DFT results

Compound  Space group  Case  Theory  Remark  Bulk modulus K [GPa]  lab value
Ti2Ta2Si3Ge  Pmmm  superlattice, 1/1 stacking  PET-MAD-S 1.6 (machine-learned potential)  -  144  -
GaIn2P2Sb  P3m1  -  PET-OMat-S (machine-learned potential)  -  49  -
WMoSi2C4  P3m1  superlattice, 1/1 stacking  MACE-MPA-0 (machine-learned potential)  -  176  -
SnInAg2  P2/m  superlattice, 1/1 stacking  PET-OMat-S (machine-learned potential)  -  51  -
Co8RuPd  P2/m  superlattice, 1/1 stacking  MACE-MPA-0 (machine-learned potential)  -  195  -
Ni2PdFe  P4/mmm  -  EAM (force field)  -  146  -
B1 hafnium mononitride  -  -  SevenNet-l3i5 (machine-learned potential)  -  260  bulk modulus = 260 GPa
Co4Pd  C2/m  -  MACE-MPA-0 (machine-learned potential)  -  184  -
Mo2VTaTi2  Pmma  superlattice, 2/2 stacking  PET-OMAD-S (machine-learned potential)  -  171  -
V2Cs2I3Br3  P-6m2  superlattice, 1/1 stacking  PET-OMat-S+D3(BJ) (machine-learned potential)  -  15  -
Pd4Sr2As2SbP  P4mm  superlattice, 1/1 stacking  MACE-MPA-0 (machine-learned potential)  -  73  -
CuAu-ordered Ga2SbAs  -  superlattice, 1/1 stacking  r2SCAN  doubtful: the k-mesh, or the interpolation on it, may be too coarse  61  -
PtNiSi  F-43m  -  MACE-MPA-0 (machine-learned potential)  -  173  -
In2Al2SSe3  P3m1  -  PET-OMat-S+D3(BJ) (machine-learned potential)  -  33  -
BaCaNCl  R3m  -  PET-MAD-S 1.6+D3(BJ) (machine-learned potential)  -  52  -
Sc2TaNbO8  Pmmm  1 + 1 superlattice  SevenNet-0 (machine-learned potential)  -  178  -